Calculations on selenium substituting for carbon (Se_{C}) (site 3 of 3) in Ti8C5 in R-3m (1 out of 10) with LAK (remark: doubtful: it includes the strain energy of another functional's geometry) yield an energy of substitution of 0.80 eV.